Simulation summary

WMo2VTe8 [Pm, no. 6], +1.2% isotropic strain within the (001) plane / PBE+D3(BJ) / distance from tellurium to the furthest atom in its first coordination sphere: 2.832 Å / out-of-plane strain normal to (001): -0.900 %